Calculations on BaTiN2 in P4/nmm with r2SCAN yield a bulk modulus K of 111 GPa.
Calculations on D024 Pd3Hf with r2SCAN yield a r2SCAN plasma frequency of 2.91 eV, a r2SCAN resistivity of a square wire of width 8 nm at 300 K of 46.3 uOhm cm, a ρph(77 K) from Ziman's formula with r2SCAN of 2.02 uOhm cm, a Drude mean free time of electrons at 300 K from the r2SCAN functional of 48.4 fs, a phonon-limited temperature coefficient of resistivity α (300 K) of 0.355 % per K and a r2SCAN electrical resistivity anisotropy ratio (max/min) of 1.27.
With r2SCAN, we obtain for In4Pt4Dy in P63/mmc a formation energy per atom of -0.83 eV per atom.
Calculations on WBiSbO6 in C2 with r2SCAN yield a magnetic moment per atom of 0.00 μB/atom.
With Meep, on r2SCAN, we obtain for Sc6ZnTe2 in P-62m a wire grid polarizer contrast ratio at 365 nm of 19.6 dB and a wire-grid polarizer transmittance at 365 nm of 65 %.
With r2SCAN, we obtain for a Zr6C5(10-1) slab in C2/m a WF of 3.40 eV.
With r2SCAN, we obtain for As2TeSe2 in C2/m a cell volume per atom of 27.6 Å3/atom.
With Slack's formula on r2SCAN's elastic constants, we obtain for Al2Si2O7 in C2/c a κ_lat at 300 K from Slack's equation of 13.0 W m-1 K-1.